Q: What does DFT-r2SCAN give for Ni3RhSi8 [Pm-3m]?
A: The theoretical Eg is 0.00 eV.

Task: estimate the DFT-PBEsol result for RbAlBr₅Cl [P1, triclinic].
Answer: K0 5 GPa

Q: What does DFT-r2SCAN give for cubic diamond (carbon) (biaxial ε∥ = +1.5%, (110) plane)?
A: The density is 3.438 g/cm^3, the average nearest-neighbour interatomic distance is 1.548 Å, the minimum first-shell distance around C is 1.548 Å, the longest C bond length in the first coordination shell is 1.565 Å and the out-of-plane strain ε⊥ for the (110) orientation is -0.169 %.
When unstrained C (diamond, Fd-3m) is measured, the density is 3.52 g/cm³ (natural).

Task: estimate the DFT-HSE06 result for CoAg₅ [P4/mmm, tetragonal].
Answer: average volume per atom 17.0 Å3/atom

Q: What does DFT (LDA) give for Sc₄Au₃In [R3̄m, rhombohedral]?
A: The theoretical Eg is 0.00 eV.

Task: estimate the DFT-r2SCAN result for BiMoN3 [Pmc21] (on the lattice of YMoN3) (remark: without LO-TO splitting).
Answer: ω_max(Γ) 943 cm^-1

Task: estimate the DD-PBE0 result for cubic tungsten(VI) oxide (biaxial ε∥ = +1.2%, (111) plane).
Answer: theoretical Eg 1.48 eV
When unstrained WO3 (monoclinic) is measured, the band gap is 2.6 eV (approximate value).

Task: estimate the DFT-HSE06 result for calcium diphosphate (Ca₂P₂O₇) [C2/m, monoclinic].
Answer: density 2.920 g/cm^3, average nearest-neighbour interatomic distance 1.669 Å, cell parameter a 6.876 Å, cell parameter along the b axis 9.156 Å, cell length c 4.674 Å and conventional-cell β 100.8 degrees
In the lab, Ca2P2O7 (phase not stated) shows a density of 3.09 g/cm³ (288 to 298 K).

Task: estimate the DSH result for SrCa2O3 [P-3m1] (at 3 GPa).
Answer: theoretical smallest valence-to-conduction band gap at the same k-point 6.973 eV

Q: What does r2SCAN+SOC give for wurtzite InSb [P63mc] (+1.8% shear strain between [1-100] and [0001])?
A: The ΔE vs. the undeformed cell is 0.617 meV/atom and the shear stress component is 0.314 GPa.

Q: What does HISS give for SrMgOTe [P6₃mc, hexagonal] (remark: without LO-TO splitting)?
A: The ω_max(Γ) is 671 cm^-1.

Q: What does DFT-HSE06 give for RbCrS₂ [R3m, rhombohedral] (biaxial ε∥ = +2%, (101̄0) plane) (remark: without LO-TO splitting)?
A: The ω_max(Γ) is 341 cm^-1.